Computed values

- baddeleyite-type hafnium oxide, In_{Hf}–Nb_{Hf} pair, charge +1, spin 1/2, about C1 symmetry, nucleus: O with 2 Hf at 2.03 to 2.09 Å and 1 In at 2.09 Å, 2.81 Å from the atom with the most spin: HSE06 principal ¹⁷O hyperfine value (smallest in size) 0.44 MHz, principal ¹⁷O hyperfine value (middle in size) 0.67 MHz, principal ¹⁷O hyperfine value (largest in size) -11.1 MHz, core-polarization part of the isotropic ¹⁷O hyperfine coupling 2.93 MHz
- alpha-alumina in #167, C_{O}–Y_{Al} pair, charge +3, spin 1/2, about C1 symmetry, nucleus: O with 1 C at 1.40 Å and 3 Al at 1.94 to 2.11 Å, 1.4 Å from the atom with the most spin: HSE06 principal ¹⁷O hyperfine value (smallest in size) 3.81 MHz, principal ¹⁷O hyperfine value (middle in size) 5.45 MHz, principal ¹⁷O hyperfine value (largest in size) -43.2 MHz, core-polarization part of the isotropic ¹⁷O hyperfine coupling 11.4 MHz
- ordered Hf0.5Zr0.5O2 in #7, Mg_{Hf}–W_{Hf} pair, polar orthorhombic phase, Hf and Zr in alternate (001) planes, charge +1, spin 1/2, about C1 symmetry, nucleus: O with 2 Zr at 2.06 to 2.18 Å, 1 Hf at 2.07 Å and 1 Mg at 2.38 Å, 2.81 Å from the atom with the most spin: HSE06 principal ¹⁷O hyperfine value (smallest in size) -1.67 MHz, principal ¹⁷O hyperfine value (middle in size) -1.76 MHz, principal ¹⁷O hyperfine value (largest in size) -14.0 MHz, core-polarization part of the isotropic ¹⁷O hyperfine coupling 3.14 MHz
- β-gallium oxide in #12, Hf_{Ga}–Li_{Ga} pair, charge +1, spin 1, on the Ga site with 4 O at a mean 1.84 Å and the Ga site with 6 O at a mean 2.00 Å, about C1 symmetry, nucleus: O with 1 Li at 1.94 Å and 2 Ga at 2.01 to 2.02 Å, with the most spin: HSE06 principal ¹⁷O hyperfine value (smallest in size) 42.3 MHz, principal ¹⁷O hyperfine value (middle in size) 43.6 MHz, principal ¹⁷O hyperfine value (largest in size) -158 MHz, core-polarization part of the isotropic ¹⁷O hyperfine coupling 57.6 MHz